Simulation summary

Ag5Cu4 (I4/mmm, no. 139)
functional: r2SCAN+rVV10
density of states within about 0.4 eV of the Fermi energy: 0.289 states/eV per atom

Pd2Te2SeS, Br-on-Se substitution in a sheet, on 1 of 4 sublattice sites
functional: r2SCAN
remark: doubtful: it includes the strain energy of another functional's geometry
substitutional energy: -0.05 eV

Y3Al (Pm-3m, no. 221)
functional: r2SCAN+rVV10
remark: doubtful: it includes the strain energy of another functional's geometry
enthalpy of formation: -0.21 eV/atom

(1 0 0) Ti5In2Sn surface (I4/mmm, no. 139), 6.2 Å thick film
functional: PBEsol
surface energy σ: 1.62 J m-2

(1 1 0) LaTl5Te4 surface (C2/m, no. 12), 8.9 Å thick film
functional: PBEsol
calculated bandgap energy: 1.12 eV

KAg3Cl5F (Amm2, no. 38)
functional: r2SCAN
enthalpy of formation: -1.00 eV/atom

Mg6Pt5Ag, (001) film, about 14 Å thick ({101} on the underlying tetragonal axes), with In for the outermost Mg
functional: MS0
density of states within about 0.2 eV of the Fermi energy: 0.274 states/eV per atom

D022 TaAl3 (I4/mmm), Pb substituting for Al (site 1 of 2), 1 in 27
functional: OFR2
remark: doubtful: it includes the strain energy of another functional's geometry
substitutional energy: 2.65 eV

(1 0 0) Au3InGaSb surface (P2_1/m, no. 11), 7.7 Å thick film
functional: r2SCAN
mean NN distance: 2.682 angstrom
z_max − z_min of the slab's atomic positions: 6.787 angstrom
minimum distance between any two atoms: 2.607 angstrom

Pt4SSe2Te5 (P3m1, no. 156), neutral vacant Se site (site 2 of 2), 36-atom supercell, elemental reference states
functional: HSE06
remark: doubtful: it includes the strain energy of another functional's geometry
defect formation energy: 1.61 eV

Sb2S3 (P2_1/m, no. 11), ultrathin sheet, 3-layer
functional: LDA
harmonic average of the effective mass of holes over crystal directions: 1.060 m_0

KNaCd2Sb2 (P-3m1, no. 164), Ba-on-K substitution, on 1 of 4 sublattice sites
functional: r2SCAN+D3(BJ)-ATM+SOC
remark: doubtful: it includes the strain energy of another functional's geometry
substitutional energy: -0.99 eV